First-principles data

Crystal; Method; log₁₀(fraction of the slower surface coated)
SiH2(NMe2)(NEt2), 120 °C; B3LYP-D3(BJ) energies with OrbMol vibrations in transition-state theory and a hole-coating simulation; -9.54
Si(OMe)(NMe2)3, 200 °C; B3LYP-D3(BJ) energies with OrbMol vibrations in transition-state theory and a hole-coating simulation; -9.49